Calculated properties

With HSE06 hybrid DFT, we obtain for IrRh₃ in Pm3̄m (uniaxial strain ∥ [001]: -1.5%) an average DOS within approximately ±0.2 eV of the Fermi level of 0.878 states/eV per atom, a mean Fermi velocity ⟨v_F⟩ of 6.551 10⁵ m/s, an E_strained − E_unstrained of 3.894 meV atom⁻¹ and a uniaxial tensile stress (negative in compression) of -6.032 GPa. With HISS, we obtain for MoPt₂ in Immm (+1.6% biaxial strain parallel to (100)) an average DOS within approximately ±0.2 eV of the Fermi level of 0.472 states/eV per atom, a mean Fermi velocity ⟨v_F⟩ of 6.752 10⁵ m/s, an E_strained − E_unstrained of 15.23 meV atom⁻¹ and a mean biaxial stress (tension positive) of 10.13 GPa.